{"compound": "Ag2ScSbO5", "space_group": "C2/c", "method": "r2SCAN+rVV10", "theoretical density [g cm⁻³]": 6.32, "energy relative to the most stable decomposition products [meV atom⁻¹]": 32, "cohesive energy of the solid [eV per atom]": 4.84}
{"compound": "TaVO3F4", "space_group": "P3m1", "method": "r2SCAN", "theoretical density [g cm⁻³]": 4.41, "energy relative to the most stable decomposition products [meV atom⁻¹]": 16, "cohesive energy of the solid [eV per atom]": 5.80}
{"compound": "AuInO2", "space_group": "R-3m", "method": "r2SCAN", "theoretical density [g cm⁻³]": 9.68, "energy relative to the most stable decomposition products [meV atom⁻¹]": 26, "cohesive energy of the solid [eV per atom]": 4.05}
{"compound": "Pb2InGaTe5", "space_group": "P21/c", "method": "r2SCAN+rVV10", "theoretical density [g cm⁻³]": 6.37, "energy relative to the most stable decomposition products [meV atom⁻¹]": 55, "cohesive energy of the solid [eV per atom]": 3.10}
{"compound": "Y2AgCuO4", "space_group": "C2/m", "method": "r2SCAN", "theoretical density [g cm⁻³]": 5.41, "energy relative to the most stable decomposition products [meV atom⁻¹]": 87, "cohesive energy of the solid [eV per atom]": 5.82}
{"compound": "Pb2TiO3", "space_group": "Cm", "method": "r2SCAN+U+rVV10", "theoretical density [g cm⁻³]": 8.98, "energy relative to the most stable decomposition products [meV atom⁻¹]": 31, "DOS at the Fermi level [per eV per atom]": 0.10}
{"compound": "CoGa2TiO6", "space_group": "Pnnm", "method": "r2SCAN+U", "theoretical density [g cm⁻³]": 5.44}
{"compound": "Ti6N", "space_group": "P-31c", "method": "r2SCAN", "theoretical density [g cm⁻³]": 4.65, "energy relative to the most stable decomposition products [meV atom⁻¹]": 11, "cohesive energy of the solid [eV per atom]": 5.31, "DOS at the Fermi level [per eV per atom]": 0.74}